compound & system & method & remark & vertical defect level above the valence band edge of amorphous Si₃N₄, charge state 0 to -1 [eV] & relaxation energy after the vertical transition from charge 0 to -1 [eV] & vertical defect level above the valence band edge of amorphous Si₃N₄, charge state -1 to 0 [eV] & relaxation energy after the vertical transition from charge -1 to 0 [eV] & mass-weighted atomic displacement on charge capture or emission, ΔQ (0/-1) [amu^½ Å] \\
\hline
N vacancy near the interface of SiO2 on Si3N4 (model 2) & 6.3 Å from interface 2 in a-Si₃N₄, coordinated by 3 Si & DFT-HSE06 & one site in one model; this method missed its lab check & 3.88 & 1.27 & 1.32 & 1.29 & 2.1 \\